First-principles data

r²SCAN+D3(BJ) run on MoIr6Ga (P4/mmm) finished: density of states within about 0.4 eV of the Fermi energy = 0.577 states/eV per atom
r2SCAN run on In5N2As2Sb (Cm), neutral In vacancy (V_In) (site 1 of 5), periodic cell with 30 atoms finished: density of states within about 0.4 eV of the Fermi energy = 0.278 states/eV per atom
HISS run on Sr2Ag3Zn4Sn (P-4m2) finished: density of states within about 0.4 eV of the Fermi energy = 0.374 states/eV per atom
WC run on Pd2AgZn (P4/mmm), Ga substituting for Zn, 25% Ga finished: density of states within about 0.4 eV of the Fermi energy = 0.267 states/eV per atom
MS0 run on TiWCo3Al3 (P-4m2) finished: density of states within about 0.4 eV of the Fermi energy = 0.449 states/eV per atom, spin polarization around the Fermi energy = -21.46 %, largest single-site spin moment (m_max) = 1.869 μB
LAK run on HfZr4N5 (I4/mmm), Nb substituting for Zr (site 2 of 2), 12.5% Nb finished: density of states within about 0.4 eV of the Fermi energy = 0.335 states/eV per atom
OFR2 run on MoN (P63/mmc), Lu substituting for Mo (site 1 of 2), 1 in 16 finished: density of states within about 0.4 eV of the Fermi energy = 0.406 states/eV per atom
HSE06 run on Hf4GeC2Bi (P-6m2), neutral C vacancy, 32-atom cell finished: density of states within about 0.4 eV of the Fermi energy = 0.385 states/eV per atom